compound & symmetry & system & theory & remark & result \\
\hline
Mn2Co4Ga2C & I4/mmm & - & PBEsol+SOC & - & electronic density of states near the Fermi level (within about 0.2 eV) 0.580 states/eV per atom; largest local spin magnetic moment μ$_{spin}$ 2.484 Bohr magnetons; largest orbital moment magnitude on any atom 0.023 Bohr magnetons \\
Pd$_3$Rh$_2$ & - & thin film exposing the (0001) face, approximately 11 Å thick, {111} in cubic notation, with copper replacing the outermost rhodium & PBEsol+SOC & - & electronic density of states near the Fermi level (within about 0.2 eV) 1.133 states/eV per atom \\
(010) Hf$_2$Te$_3$ surface & P2$_1$/m, no. 11 & 9.7 Å slab & PBEsol & - & electronic density of states near the Fermi level (within about 0.2 eV) 0.415 states/eV per atom \\
(110) Sn$_5$Te$_6$ surface & C2/m, no. 12 & 18.6 Å slab & WC & - & electronic density of states near the Fermi level (within about 0.2 eV) 0.556 states/eV per atom \\
RhMnZr$_2$ & - & thin film exposing the (110) face, roughly 11 angstroms thick & r2SCAN & - & electronic density of states near the Fermi level (within about 0.2 eV) 0.729 states/eV per atom; spin polarisation in the vicinity of the Fermi level -27.27 %; largest local spin magnetic moment μ$_{spin}$ 3.505 Bohr magnetons \\
FeLaSi$_2$ & Cmcm, no. 63 & - & r2SCAN & - & electronic density of states near the Fermi level (within about 0.2 eV) 0.517 states/eV per atom \\
BaPtSi3 & I4mm & (100) surface, 8.8 Å film & PBEsol & doubtful & electronic density of states near the Fermi level (within about 0.2 eV) 0.394 states/eV per atom \\
(100) AlGaCu surface & P4/nmm, no. 129 & 4.1 Å slab & optB88-vdW & doubtful & electronic density of states near the Fermi level (within about 0.2 eV) 0.384 states/eV per atom \\
HfNbCN & P3m1 & (11-20) surface, 6.2 Å film & PBEsol & - & electronic density of states near the Fermi level (within about 0.2 eV) 0.612 states/eV per atom \\
(100) Sn$_2$GaIn$_6$ surface & C2/m, no. 12 & 12.4 Å slab & optB88-vdW & doubtful & electronic density of states near the Fermi level (within about 0.2 eV) 0.450 states/eV per atom \\
YLaMg & - & thin film exposing the (100) face, ca. 8 Å thick, outermost magnesium exchanged for indium & MS1 & - & electronic density of states near the Fermi level (within about 0.2 eV) 1.690 states/eV per atom \\
ZnCu$_2$Au & - & thin film exposing the (100) face, ca. 8 Å thick, outermost gold exchanged for palladium & vdW-DF-cx & doubtful & electronic density of states near the Fermi level (within about 0.2 eV) 0.387 states/eV per atom \\
YbPtSb & F-43m & - & HISS & - & electronic density of states near the Fermi level (within about 0.2 eV) 0.644 states/eV per atom; avg. Fermi velocity v$_F$ 5.245 10⁵ m/s \\
(11$\bar{2}$0) palladium(II) sulfide surface & P6$_3$/mmc, no. 194 & 7.2 Å slab & PBEsol & - & electronic density of states near the Fermi level (within about 0.2 eV) 0.562 states/eV per atom \\
(10$\bar{1}$0) Cu$_2$CaGe surface & P6$_3$/mmc, no. 194 & 7.1 Å slab & r2SCAN & doubtful & electronic density of states near the Fermi level (within about 0.2 eV) 0.235 states/eV per atom \\
Fe$_4$Mn & R$\bar{3}$m, no. 166 & - & r2SCAN & - & electronic density of states near the Fermi level (within about 0.2 eV) 0.693 states/eV per atom; spin polarisation in the vicinity of the Fermi level -58.74 %; largest local spin magnetic moment μ$_{spin}$ 3.545 Bohr magnetons \\